second transition state of Ga-P bond breaking during aqueous etching of GaP with H3PO4 (modeled by the Ga(OH)2(H2O)-PH2 cluster), 2 further explicit waters, etchant at 1 mol/L, a path on which the metal first binds the new group; at this point: 2 H transfers; B3LYP-D4/C-PCM; interatomic distance r(Ga-P) for the bond to the departing group 2.365 Å; magnitude of the imaginary wavenumber 1142 cm⁻¹